Calculated properties

| Formula | Symmetry | System | Functional | Remark | Result | lab value |
|---|---|---|---|---|---|---|
| MnTi23O48 (001) | Cm, #8 | on: anion | r2SCAN+U | - | adsorption energy of H on an anion -2.01 eV | - |
| ZnIn2(P2S6)2 | P2, #3 | - | r2SCAN+rVV10 | - | shear modulus 18 GPa; Young's modulus 44 GPa | - |
| CaRh(OH)Te2 | P3m1, #156 | - | r2SCAN+rVV10 | - | density 5.93 g/cm³; cohesive energy 4.37 eV/atom | - |
| InSe (100) | Pnnm, #58 | - | r2SCAN+rVV10 | - | surface energy 0.56 J/m2 | - |
| Y3Ga3Ir2O12 | Ia-3d, #230 | - | r²SCAN | - | net moment 0.00 μB/atom | - |
| RbLa4Sb3S2 | R3m, #160 | - | HSE06 | - | calculated band gap 0.26 eV | - |
| Ca2Fe2N3 | C2/m, #12 | - | r²SCAN | - | calculated band gap 0.64 eV | - |
| AgNbMoS4 | Cmcm, #63 | - | HSE06 | - | calculated least direct gap 1.16 eV | - |
| MgAl2Te4 | P6_3mc, #186 | - | rev-vdW-DF2 | - | energy of formation -0.54 eV/atom | - |
| CsGa(SeO4)2 | R-3, #148 | - | G₀W₀@r2SCAN | - | calculated band gap by G0W0 6.68 eV | - |
| Y3NbO7 | C222_1, #20 | - | r²SCAN | - | energy of formation -3.65 eV/atom | - |
| Al2Ge5O13 | P-1, #2 | - | G₀W₀@r2SCAN, before the exciton | - | calculated band gap by G0W0, before the exciton 5.37 eV | - |
| Sc3Ti3C5 | Cm, #8 | - | GGA-PBEsol | the magnetic order is undecided | largest atomic moment 0.05 μB; magnetisation 0.07 T; size of the spin polarisation at Fermi level 65 % | - |
| HgCd7Te8 | F-43m | interstitial Cu | r2SCAN+rVV10 | may include the filling of a band | binding energy of one added Cu atom -1.65 eV | - |
| CsHfTe2 | R-3m, #166 | - | r2SCAN+rVV10 | - | calculated band gap 0.00 eV | - |
| Ba3TaF11 | Fmmm | element: F, temperature: 800, vacancies: 0 | PET-MAD corrected by r2SCAN+rVV10, by classical dynamics | - | log10 of F's tracer diffusion coefficient (or its upper limit) at 800 K in the perfect crystal, in dynamics under a potential corrected by DFT -6.32 cm²/s; log ionic conductivity of F (or its upper limit) at 800 K in the perfect crystal -1.30 log₁₀ of S/cm; activation energy of F's diffusion in the perfect crystal, in dynamics under a potential corrected by DFT 0.48 eV | - |
| CsY2AsTe2 | P-3m1, #164 | - | the study of doping limits (r2SCAN+rVV10, against HSE06's band edges) | - | p-type doping limit above the valence-band top -0.10 eV; n-type doping limit below the conduction-band bottom -1.08 eV | - |
| Mo17O24 | R-3, #148 | - | r2SCAN+U | - | density 6.84 g/cm³; energy above competing phases 154 meV/atom | - |
| CuZn2AlTe4 | I-42m | - | r2SCAN+rVV10 | - | energy of formation -0.47 eV/atom | - |
| LiZr2Ta2C3O2 | P3m1, #156 | - | r²SCAN | - | energy of formation -1.66 eV/atom | - |
| Ta2O5 | I4_1/amd, #141 | - | r²SCAN | - | energy of formation -3.09 eV/atom | Ta2O5 (phase not stated): formation enthalpy -486 kcal/mol (298 K) |
| Li2Sr2Mg2SiTe3 | P-3m1 | neutral Te vacancy | r²SCAN | - | change of the net moment by a vacancy 0.00 μB | - |
| SrPtC4 | P6/mmm, #191 | - | r²SCAN | - | volume 15.2 Å³/atom | - |
| CsTa2O5F | Pna2_1, #33 | - | r²SCAN | - | shear modulus 69 GPa; Young's modulus 168 GPa | - |